Computed values

NH4Cl phase III by HSEsol => unit cell dimension a 3.791 Å